DFT results

| Formula | Space group | Method | Remark | Energy of mixing from InN and InAs in the Fm-3m structure [meV/atom] |
|---|---|---|---|---|
| In4As3N | Pm-3m | PBE | doubtful: it includes the strain energy of another functional's geometry | 255.9 |